Computed values

Q: What does DLPNO-CCSD(T)/CBS//B3LYP-D4 plus ωB97M-V/SMD solvation give for aqueous-phase F⁻-induced B–O cleavage of the borosilicate glass model B(OH)2–OSi(OH)3 (+1 explicit H2O, [etchant] = 1 M, associative route) (remark: this method missed its lab check; with so few waters the barrier may be far off)?
A: The Gibbs energy barrier at 25 °C (largest rise from the reactants or any minimum reached first) is 78.8 kJ/mol and the log10 of the Eyring rate per bond in s⁻¹ (25 °C, 1 mol/L of etchant) is -1.0.

Q: What does harmonic transition-state theory on RPBE//rev-vdW-DF2 give for the elementary step COH* → OH* + C* on Ni2Al3(10-11) with Al termination?
A: The log10 of the forward rate constant in s⁻¹ (200 °C) is 9.8, the log10 of the forward rate constant in s⁻¹ (300 °C) is 10.2, the log10 of the forward rate constant in s⁻¹ (400 °C) is 10.5 and the log10 of the backward rate constant in s⁻¹ (300 °C, per site at unit coverages) is -8.2.

Task: estimate the r2SCAN meta-GGA result for B on Si's site next to Ga on Si's site in 4H-SiC (P63mc) (in its lowest form at each charge) (remark: the pair may not be bound; not checked against measurements).
Answer: transition level above valence band (-1/-2) 0.81 eV, pressure coefficient of the transition level's height above the valence band (-1/-2) 3 meV/GPa and pressure coefficient of the transition level's depth below the conduction band (-1/-2) -1 meV/GPa

Task: estimate the r2SCAN on r2SCAN+rVV10 geometries result for a surface O atom (bonded to 2 Hf, and to O of the adsorbate; 2.3 Å below the adsorbate-free surface's top heavy atom) beside adsorbed atomic O on amorphous HfO2 with 6.7 F atoms/nm² (adsorption density 0.84 nm⁻²) (remark: one small patch, and a learned potential made the glass; the surface is metastable, as it has a lower form; a bond of the surface opens; less sure, as electrons probably drifted into a level that the hole pulls down).
Answer: Bader charge of O (with the core hole, counting its charge) -0.37 e

Q: What does r2SCAN+rVV10 give for a Si atom (bonded to 2 C and 2 Cl) of intact adsorbed SiMe2Cl2 on clean Ir(111) surface (adsorption density 0.98 nm⁻²) (remark: at best metastable, as a reacted form is lower)?
A: The bond length Si-C is 1.84 Å, the shortest bond length Si-Cl is 2.05 Å, the longest bond length Si-Cl is 2.12 Å and the height above the adsorbate-free surface's top heavy atom is 3.9 Å.

Q: What does r2SCAN ΔSCF on r2SCAN+rVV10 geometries give for an O atom (bonded to C and Si, and to Zr of the surface) of intact adsorbed SiMe3(OMe) on bare m-ZrO2(-111) surface (adsorption density 0.75 nm⁻²) (remark: not checked against measurements; at best metastable, as a reacted form is lower)?
A: The core-level O 1s binding-energy shift (relative to O bonded to C and Si in gaseous SiMe3(OMe)) is 0.52 eV, the initial-state part of the O 1s shift (relative to O bonded to C and Si in gaseous SiMe3(OMe)) is 1.95 eV and the final-state (screening) part of the O 1s shift (relative to O bonded to C and Si in gaseous SiMe3(OMe)) is -1.43 eV.

Task: estimate the DFT (PBEsol) result for In (I4/mmm, no. 139) (bct, (011)[1-11] shear, other stress components relaxed) (remark: in r2SCAN the structure is unstable, or nearly so, even before it's strained; so low a stress is rough, and there may be a later peak).
Answer: true shear stress (at 19.2% shear strain) 0.61 GPa, true shear stress (at 21% shear strain) 0.56 GPa and true shear stress (at 24.5% shear strain) 0.46 GPa

Task: estimate the r2SCAN+rVV10 result for the reaction 1/2 Br2(g) → Br(surface) on Br-adsorbed W(110) (θ = 1.2 Br/nm², initially adsorbate-free surface) (cell area 0.85 nm²) (remark: this method missed its lab check).
Answer: mean reaction energy (from zero up to this coverage) -2.90 eV

Q: What does HSE06 (partly with r2SCAN force constants) + T-matrix and Boltzmann transport give for interstitial Ni in rutile SnO2 (P42/mnm) (charge +2, 2 unpaired electrons, no free-carrier scattering, 1e20 defects/cm³, averaged over directions) (remark: the same calculation in r2SCAN missed its lab check on dopants that give free carriers; the defect's scattering is probably a little low; leaves out scattering by the defect's spin or reorientation)?
A: The lattice thermal conductivity at 300 K (free paths limited by boundaries to 20 nm) is 9.65 W/(m K), the lattice thermal conductivity at 300 K (free paths limited by boundaries to 100 nm) is 16.5 W/(m K) and the lattice thermal conductivity at 300 K (free paths limited by boundaries to 1000 nm) is 25.4 W/(m K).

Q: What does r2SCAN meta-GGA give for Ca at the coincidence interface of Cu(111) with bcc Ta(110) (one solute atom per 0.78 nm², matched at 14:10 surface cells, rotated by 10.2°, Ta strained by 3.1% and -2.7%) (remark: not checked against measurements; an idealized interface, with no sites tried inside the Ta; the conductor would break within itself first)?
A: The free-surface segregation energy from a substitutional site in bulk Cu (negative if bound) (solute on the Cu fracture surface) is -2.44 eV.

Task: estimate the DFT (PBEsol) result for the band of the C-H stretch of CH bonded to two C and Hf (10 modes per cell) at the reacting site after the step O-H* + HfCp2Cl2 → O-Hf(C5H5)2Cl* + HCl on α-cristobalite SiO2(101) with 4.9 single silanols per nm² (1.6 nm² cell) (remark: such values missed their lab check in r2SCAN+rVV10; the product may have lower forms).
Answer: harmonic wavenumber (intensity-weighted mean) 3138 cm-1

Task: estimate the optB88-vdW on rev-vdW-DF2 geometries result for an ordered monolayer of the alcohol C18H38O (R-OH → RO* + H*, R = octadecyl, H* on a surface anion) on bare wurtzite ZnO(10-10) (2.98 molecules per nm², 1 per cell) (remark: this kind of calculation missed its lab check; such changes were mostly too negative).
Answer: change in work function on coating (the step in the vacuum level, with no band bending) -0.77 eV